First-principles data

compound	system	method	remark	most stable charge state q with Fermi level at the valence-band maximum of β-Ga2O3 [e]	favored defect charge state with the Fermi level at E_C of β-Ga2O3 [e]
O vacancy with added H near the interface of amorphous Al2O3 on β-Ga2O3(-201)	β-Ga2O3, d = 3.3 Å from interface 1	DFT-HSE06	one site in one model; shallow levels aren't counted; the passivant doesn't stay bonded at the defect	3	1
an O vacancy near the interface of amorphous SiO2 on β-Ga2O3(-201)	1.0 Å into the β-Ga2O3 from interface 1, at a site bonded to 3 Ga + 1 Si	HISS	one site in one model; shallow levels aren't counted	2	0.00